First-principles data

When the gas-phase reaction Rh(allyl)(chd) → Rh(chd) + allyl (chd: 1,3-cyclohexadiene) is calculated with r2SCAN-D4//PBE0-D3(BJ) (remark: not checked against measurements; a structure keeps a stray imaginary mode), the reaction enthalpy for bond cleavage at 298 K is 342.1 kJ/mol.